Calculated properties

According to r2SCAN on r2SCAN+rVV10 geometries, a surface W atom (bonded to H and 10 W, and to C and Si of the adsorbate; 0.1 Å above the adsorbate-free surface's top heavy atom; one of 2 alike) beside reacted SiMe3Cl (split into C3H9Si (on W) and Cl (on W)) on pristine tungsten (110) substrate (at a coverage of 0.88/nm²) (remark: other products may be lower) has a net Bader charge of the tungsten atom in the ground state of 0.13 e and a net Bader charge of the core-ionized tungsten atom, core-hole charge included of -0.47 e.